At the r2SCAN level, a near-interface O vacancy complexed with 2 F atoms at a-Al2O3/β-Ga2O3(-201) (z = 0.7 Å into amorphous Al2O3, with z = 0 at interface 2) (remark: one site in one model; a lower structure may be missing; includes a wider rearrangement of the stack; not checked against measurements) shows a binding energy (positive if bound) relative to 2 free F atoms (Fermi level at the VBM of β-Ga2O3) of 6.22 eV and a binding energy (positive if bound) relative to 2 free F atoms (Fermi level at mid-gap of β-Ga2O3) of 9.03 eV.

According to HSE06, a V_O–2F complex near the Si4O5N2/Si(001) interface (z = 1.5 Å into amorphous Si4O5N2, with z = 0 at interface 1) (remark: one site in one model; not checked against measurements) has a binding energy (positive if bound) relative to 2 free F atoms (charge 0 before and after) of 9.89 eV, a binding energy (positive if bound) relative to 2 free F atoms (Fermi level at the VBM of Si) of 9.89 eV, a binding energy (positive if bound) relative to 2 free F atoms (Fermi level at mid-gap of Si) of 9.89 eV and a binding energy (positive if bound) relative to 2 free F atoms (Fermi level at the CBM of Si) of 9.89 eV.